| compound | case | functional | remark | ΔE_seg for the most stable segregation site, bulk Ir substitutional reference (negative = attractive) [eV] |
|---|---|---|---|---|
| Ta at the Σ5 (001) twist grain boundary in fcc Ir | one solute atom per 0.74 nm² | r²SCAN | this method missed its lab check | -0.24 |